| compound | space group | case | method | remark | result | experimental value |
|---|---|---|---|---|---|---|
| Al₂Ga₂BP₅ | R3m | R3m order with 29% unlike pairs | GFN1-xTB (tight binding) | doubtful: it includes the strain energy of another functional's geometry | energy relative to the R3m order with 43% unlike pairs 7.731 meV/atom | - |
| Ni₂Al₃ | P6₃/mmc | at 6 GPa | MS-B86bl | - | volume 14 Å³ per atom | - |
| Sc₂MnTiO₆ | R3 | - | r²SCAN | - | volume 11 Å³ per atom | - |
| Sc₂IrAgAl₄ | Amm2 | -1.5% biaxial strain in the (010) plane | GGA-PBEsol | - | volume 17 Å³ per atom | - |
| strontium scandate | Ama2 | - | r²SCAN | - | hole mass (harmonic mean over directions) 4.616 m_e | - |
| Pt2CoAl3 | P4/mmm | - | GGA-PBEsol | - | elastic constant C33 246.8 GPa; elastic constant C44 91.63 GPa; Poisson's ratio (Hill average) 0.341; longitudinal speed of sound in a polycrystal 5.190 km/s; transverse speed of sound in a polycrystal 2.547 km/s; elastic Debye temperature 359.8 K | - |
| Pt7Cu | Fm-3m | -1% uniaxial strain along [111] | r²SCAN | - | density of states within about 0.2 eV of the Fermi level 1.170 states/eV per atom; energy relative to the unstrained cell 1.185 meV/atom; uniaxial stress, positive in tension -2.590 GPa | - |
| ordered Sc₄Al₀.₅In₀.₅BiN₂ | Imm2 | +2% biaxial strain in the (001) plane | r²SCAN | - | density of states within about 0.4 eV of the Fermi level 0.470 states/eV per atom; energy relative to the unstrained cell 8.418 meV/atom; mean in-plane stress, positive in tension 3.893 GPa | - |
| NaAg₂AlF₆ | Fm-3m | at 3 GPa | GLLB-SC | - | computed smallest direct gap 5.789 eV | - |
| Pb₃SnS₄ | Pm-3m | - | TASK | - | computed smallest direct gap 0.194 eV | - |
| CaCu₂Se₄ | I4₁/a | at 1 GPa | r²SCAN | - | volume 22 Å³ per atom | - |
| CCl₃F₃Ge | C2/m | +3% uniaxial strain along [100] | rVV10 | - | energy relative to the unstrained cell 0.891 meV/atom; uniaxial stress, positive in tension 0.435 GPa | - |
| HgSnAs₂ | Cm | - | GGA-PBEsol | - | computed band gap 0.0 eV | - |
| CdBe₄SSe₄ | R3m | - | DD-r²SCANH | - | computed smallest direct gap 2.767 eV | - |
| β-tin Si | I41/amd | - | OFR2 | - | computed band gap 0.0 eV | Si (diamond, Fd-3m): band gap 1.11 eV (298 K) |
| elemental phosphorus | Im-3m | - | rev-vdW-DF2 | - | density of states within about 0.2 eV of the Fermi level 0.482 states/eV per atom; mean Fermi velocity 15.60 10⁵ m/s; energy relative to the R-3m structure 632.5 meV/atom | - |
| FeHg2Al3Ga3 | P-62m | - | LDA | - | net magnetic moment 0.0 μB per atom | - |
| Lu₄CGa₂ | I4/mmm | - | HSE | - | elastic constant C33 112.3 GPa; elastic constant C44 8.62 GPa; Poisson's ratio (Hill average) 0.335 | - |
| InGaNAs | Pmm2 | - | MS-PBEl | doubtful: it includes the strain energy of another functional's geometry | formation energy 0.0 eV per atom | - |
| ordered Cd₀.₅Zn₀.₅SnO₂ | Imm2 | on the lattice of MgSn2ZnO4 | HSE06+D3 | - | computed smallest direct gap 1.485 eV | - |
| AlW₄Mo₅ | P4/mmm | - | MS-PBEl | - | computed band gap 0.0 eV | - |
| Zr₃As₄ | I-43d | -1.6% uniaxial strain along [001] | r²SCAN | - | volume 19 Å³ per atom | - |
| TiMoReS₆ | Cm | - | optB88-vdW | - | density of states within about 0.2 eV of the Fermi level 0.184 states/eV per atom | - |
| MgTaCo₆ | P4/mmm | - | r²SCAN | - | transverse speed of sound in a polycrystal 2.829 km/s; elastic Debye temperature 410.8 K | - |